At the Stillinger-Weber (force field) level, Cd4HgSSe4 [No. 160] (at 4 GPa) shows a volume of 25.4 Å³ per atom.
According to SevenNet-l3i5 (machine-learned potential), Ca2TaSnO6 [No. 123] (at 2.5 GPa) has a volume of 13.2 Å³ per atom.